Simulation summary

According to PBE, ReWS2Te2 [P-6m2, hexagonal] has a density of electronic states g(E) within roughly 0.2 eV on either side of the Fermi level of 0.384 states/eV per atom.

According to r2SCAN, MoZrN2 [P-6m2, hexagonal] (+1% biaxial strain in the (0001) plane, other dimensions held) has a density of electronic states g(E) within roughly 0.2 eV on either side of the Fermi level of 0.393 states/eV per atom, an average Fermi velocity of 4.516 10⁵ m/s, an elastic strain energy of 4.729 meV/atom and an average of the two in-plane principal stresses (tension taken as positive) of 5.796 GPa.

According to r2SCAN, Zr2CN [R-3m] (+3% biaxial strain in the (0001) plane, other dimensions held) has a density of electronic states g(E) within roughly 0.2 eV on either side of the Fermi level of 0.256 states/eV per atom, an average Fermi velocity of 8.113 10⁵ m/s, an elastic strain energy of 39.65 meV/atom and an average of the two in-plane principal stresses (tension taken as positive) of 15.98 GPa.

At the PBEsol level, InH2F [P4/mmm, tetragonal] shows a density of electronic states g(E) within roughly 0.2 eV on either side of the Fermi level of 0.072 states/eV per atom.

At the PBEsol level, Sn2Cu3Ag3 [Pmm2, orthorhombic] (-1.5% biaxial strain in the (001) plane, other dimensions held) shows a density of electronic states g(E) within roughly 0.2 eV on either side of the Fermi level of 0.265 states/eV per atom, an elastic strain energy of 6.185 meV/atom and an average of the two in-plane principal stresses (tension taken as positive) of -3.936 GPa.

At the PBEsol level, BiInCs2Cl6 [P4/mmm, tetragonal] (+1.5% shear strain between [110] and [001]) (remark: doubtful) shows a density of electronic states g(E) within roughly 0.2 eV on either side of the Fermi level of 0.165 states/eV per atom.

At the LDA level, CuCaGeSe3 [P-6, hexagonal] shows a density of electronic states g(E) within roughly 0.2 eV on either side of the Fermi level of 0.359 states/eV per atom.

At the PBE level, B2 MoW (+1.5% biaxial strain in the (001) plane) shows a density of electronic states g(E) within roughly 0.2 eV on either side of the Fermi level of 0.537 states/eV per atom, an elastic strain energy of 10.89 meV/atom and an average of the two in-plane principal stresses (tension taken as positive) of 7.843 GPa.

At the r2SCAN level, NiTlCs2F6 [Fm-3m, cubic] shows a density of electronic states g(E) within roughly 0.2 eV on either side of the Fermi level of 0.149 states/eV per atom, a spin polarisation near the Fermi level of 99.78 % and a largest atomic spin magnetic moment of 1.272 μ_B.

At the WC level, Ni3Sn-type InTi3 (remark: doubtful) shows a density of electronic states g(E) within roughly 0.2 eV on either side of the Fermi level of 0.838 states/eV per atom.

At the PBE level, cubic perovskite MoBaO3 (at 5 GPa) shows a density of electronic states g(E) within roughly 0.2 eV on either side of the Fermi level of 0.379 states/eV per atom.

According to PBE, Cu3Co3VNb [P-4m2, tetragonal] has a density of electronic states g(E) within roughly 0.2 eV on either side of the Fermi level of 0.990 states/eV per atom, a spin polarisation near the Fermi level of 38.22 % and a largest atomic spin magnetic moment of 0.987 μ_B.

At the r2SCAN+rVV10 level, Pb3Na [P4/mmm, tetragonal] (remark: doubtful) shows a density of electronic states g(E) within roughly 0.2 eV on either side of the Fermi level of 0.470 states/eV per atom and an average Fermi velocity of 6.105 10⁵ m/s.

According to WC, NbHf3N4 [R-3m, rhombohedral] (-1% biaxial strain in the (0001) plane) (remark: doubtful) has a density of electronic states g(E) within roughly 0.2 eV on either side of the Fermi level of 0.346 states/eV per atom.

At the r2SCAN level, TaTiGe2Si2 [F222, orthorhombic] (-1.5% uniaxial strain along [100]) shows a density of electronic states g(E) within roughly 0.2 eV on either side of the Fermi level of 0.263 states/eV per atom, an elastic strain energy of 3.508 meV/atom and a tension-positive uniaxial stress of -4.937 GPa.

At the LDA level, Au2PdIn [P4/mmm] (-1% biaxial strain in the (001) plane) shows a density of electronic states g(E) within roughly 0.2 eV on either side of the Fermi level of 0.404 states/eV per atom, an average Fermi velocity of 7.369 10⁵ m/s and an average of the two in-plane principal stresses (tension taken as positive) of -0.645 GPa.